Calculations on P substituting for Ru at the coincidence interface of RuAl(110) with Ta-terminated WC-type TaN(0001) (one impurity atom per 1.51 nm², near-coincidence match of 6:10 surface cells, in-plane rotation 24.7°, misfit accommodated by straining TaN 1.6% and -0.5%) with RPBE (remark: the same calculation in r2SCAN missed its lab check; an idealized interface, with no sites tried inside the TaN; a lower, rearranged form isn't counted; the conductor would break within itself first) yield a Rice-Wang embrittlement energy per solute atom, signed negative for embrittlers and positive for cohesion enhancers, solute ending up on the RuAl fracture surface of -0.96 eV.
Calculations on solid C10H32Si6 (SMILES C[SiH]1[Si](C)(C)[Si](C)(C)[SiH](C)[Si](C)(C)[Si]1(C)C) (2 formula units per primitive cell of the P21/c molecular crystal) with PBE0-D4//rev-vdW-DF2 (remark: the same calculation in rev-vdW-DF2 missed its lab check on differences between like compounds) yield a vibrationless sublimation energy Δ_subE at 0 K of 97.1 kJ mol⁻¹, a latent heat of sublimation at 298 K of 92.9 kJ mol⁻¹ and a change in D4 dispersion energy on sublimation (static, gas minus crystal) of 111.2 kJ mol⁻¹.
Calculations on the etch step (*O)SiF3 + HF(g) + H2O(g) → *OH + H2O(g) + SiF4(g) (HF breaking the last Si-O back bond, with H2O as the proton's relay; once the site has reacted with 1 HF) on amorphous SiO2 surface with an OH density of 4.1 nm⁻² (one Si at the site coordinated before the step to F at 1.56, 1.57 and 1.57 Å and O at 1.59 Å, 1.45 nm² simulation cell) with r2SCAN+rVV10 (remark: one patch of a glass that a learned potential made; one site of one small amorphous model; the surface is metastable, as it has a lower form) yield a ZPE(TS) − ZPE(adsorbed state) of 0.00 eV, a ZPE correction to the transition-state energy (vs. separated reactants) of 0.20 eV, a ΔZPE of co-adsorption of both reactants, pre-reaction of 0.20 eV and a zero-point energy correction to the reaction energy, from separated reactants to separated products of 0.08 eV.
With r2SCAN+rVV10, we obtain for Pd_3 cluster on the clean W-terminated WC(0001) surface (putative global minimum, unreacted with the surface) (remark: this method missed its lab check) a binding energy per atom relative to isolated adatoms (positive = bound) of 0.09 eV, a detachment energy of one atom to an isolated adatom of 0.20 eV and an energy released per atom on forming the adsorbed cluster from free gas-phase atoms (positive if exothermic) of 4.96 eV.
With r2SCAN on r2SCAN+rVV10 geometries, we obtain for an N atom (bonded to 2 C and Ta; N-C 1.45 to 1.46 Å, N-Ta 1.98 Å) of intact adsorbed Ta(NMe2)5 on adsorbate-free (111) surface of CoSi2 with Si/Co/Si as its top three atomic layers (surface coverage 0.91 nm⁻²) (remark: at best metastable, as a reacted form is lower; the hole is probably overscreened in this small cell; a charge-transfer final state, so the main line may lie higher) a N Bader charge (core-hole state, incl. hole charge) of -1.18 e and a change in adsorbate Bader electron population from the ground state to the core-hole state (overestimates electron transfer) of 0.59.
Calculations on gaseous SiS (name: silicon monosulfide) with CCSD(T)//ωB97X-D3(BJ) yield a VIE of 10.46 eV and an adiabatic ionisation energy of 10.37 eV.
Calculations on a surface O atom (bonded to 4 Zn; 2.1 Å below the surface's top heavy atom; one of 6 alike) of hydroxylated wurtzite ZnO(0001) (5.6 bridging OH/nm²) with HSE06 ΔSCF on r2SCAN+rVV10 geometries (remark: the slab has an unscreened polarization field; the slab's own field lowers the top's lines by roughly 0.2 eV against the substrate's) yield an O 1s core-level shift with respect to the substrate line of -0.19 eV.
Calculations on electron-impact ion-pair formation from gas-phase Pd(OH) giving Pd⁺ + OH⁻ with PBE0-D3(BJ)//ωB97X-D3(BJ) (remark: not checked against measurements) yield a thermochemical onset at 0 K of 9.01 eV.
Calculations on the gas-phase dissociative ionization e⁻ + Mo(PH3) → Mo⁺ + PH3 + 2 e⁻ with B2GP-PLYP-D3(BJ)//ωB97X-D3(BJ) (remark: not checked against measurements; a species has a lower, rearranged form) yield a thermochemical onset at 0 K of 7.22 eV.
Calculations on an isolated P⁰–Rh⁰ atom pair (lowest-lying state found, measured from the free-atom dissociation limit) with scalar-relativistic PBE0 (remark: not checked against measurements) yield an E_int at R = 0.5 Å of 1245.7 eV, an E_int at R = 0.6 Å of 712.1 eV, an E_int at R = 0.7 Å of 432.3 eV, an E_int at R = 0.8 Å of 268.6 eV, an E_int at R = 0.9 Å of 163.5 eV and an E_int at R = 1 Å of 97.89 eV.
Calculations on nitrogen vacancy (V_N) in the vicinity of the Al2O3/GaN(0001) interface (6.2 Å into the GaN from interface 2, the N face, (000-1), of GaN against Al2O3, total charge +1, reaction: the N vacancy + H2 → 2 H on its cations) with r2SCAN + harmonic transition-state theory (remark: one path at one site in one model; only H's modes are counted; no tunnelling; not checked against measurements) yield a KIE (kH/kD) of the reverse reaction at 125 °C of 1.4 and a KIE (kH/kD) of the reverse reaction at 400 °C of 1.4.
Calculations on the reaction SiH3Cl(g) → SiH2Cl* + H* (dissociative adsorption) at the two atoms of one dimer (bare Si and bare Si) on clean Si(001)-(2×1) (surface cell area 2.36 nm²) with RPBE//r2SCAN+rVV10 (remark: not checked against measurements) yield a reactant adsorption energy (negative if bound) of -0.02 eV and an energy change on going from the separated reactants to the product of -1.64 eV.
With HSE, we obtain for a-InGaZnO (In:Ga:Zn = 10:1:1) with one O atom replaced by N (O position with first-shell Ga at 1.84, 1.86 Å and Zn at 1.94 Å in the undefected host, EF at the CB minimum, (1/2)N2 and (1/2)O2 as energy references) (remark: a learned potential made the glass; not checked against measurements, and a related check on crystals missed; a single hole may be bound too weakly; one site in one model; includes a lasting rearrangement of the glass) an energy required to form the defect in charge state 0 of 4.14 eV.
With r2SCAN+rVV10, we obtain for a substrate-free Hf0.5Zr0.5O2 film with a thickness of 4 cation layers, cut parallel to the (011) plane of the polar Pca21 crystal (polar axis along c, alternating Hf and Zr planes, 3 H2O adsorbed on each surface and 1 H⁺ transferred from the positive to the negative surface per 37 Å² cell) (remark: not checked against measurements) a cation-plane spacing d(1–2), numbered inwards from the face at the positive end of the polarisation of 1.558 angstrom, a cation-plane spacing d(2–3), numbered inwards from the face at the positive end of the polarisation of 1.903 angstrom and a cation-plane spacing d(3–4), numbered inwards from the face at the positive end of the polarisation of 1.697 angstrom.
Calculations on the gas-phase EI fragmentation pathway MoS2 + e⁻ → MoS + S⁺ + 2e⁻ with B2GP-PLYP-D3(BJ)//ωB97X-D3(BJ) (remark: not checked against measurements; spin-contaminated) yield a thermochemical onset at 0 K of 15.27 eV.
Calculations on one Ti atom on free-standing nanoporous graphene with a H-terminated one-ring pore (6 C atoms removed, 6 rim atoms each bonded to one H) with rev-vdW-DF2 on r2SCAN+rVV10 geometries (remark: the same calculation in r2SCAN+rVV10 missed its lab check) yield a saddle-point energy for permeation relative to the free atom of -0.94 eV and an energy at the top of the pass-through path measured from the adatom state on the pristine monolayer of 0.82 eV.